First-principles data

CdZn3Se4 in Pmm2 was studied in HSE06, where its lattice constant a equals 4.097 angstrom, its b equals 8.227 angstrom, its c-axis lattice parameter equals 5.816 angstrom, its calculated density equals 5.289 g/cm³, its mean nearest-neighbour (NN) spacing equals 2.492 angstrom and its average distance d<sub>avg</sub> from Se to the 4 nearest atoms equals 2.518 angstrom.
Within r2SCAN+D3(BJ), TaWSe<sub>3</sub>Te in P3m1 is found to have a lattice constant a of 3.427 angstrom, a c-axis lattice parameter of 13.29 angstrom, a calculated density of 8.961 g/cm³, a mean nearest-neighbour (NN) spacing of 2.594 angstrom, a shortest Ta–neighbor distance in the first coordination shell of 2.563 angstrom and a longest Ta bond length in the first coordination shell of 2.766 angstrom.
Ti<sub>4</sub>Fe in I4/m (at 6 gigapascals) was studied in r2SCAN, where its lattice constant a equals 7.046 angstrom, its c-axis lattice parameter equals 2.963 angstrom, its calculated density equals 5.585 g/cm³, its mean nearest-neighbour (NN) spacing equals 2.524 angstrom, its shortest Ti–neighbor distance in the first coordination shell equals 2.524 angstrom and its longest Ti bond length in the first coordination shell equals 2.963 angstrom.
ordered Sn<sub>0.5</sub>Ge<sub>0.4</sub>Si<sub>0.1</sub> in Imm2 (at 6 gigapascals) was studied in r2SCAN, where its lattice constant a equals 4.181 angstrom, its b equals 4.183 angstrom, its c-axis lattice parameter equals 29.70 angstrom, its calculated density equals 5.832 g/cm³, its mean nearest-neighbour (NN) spacing equals 2.538 angstrom and its shortest Sn–neighbor distance in the first coordination shell equals 2.568 angstrom.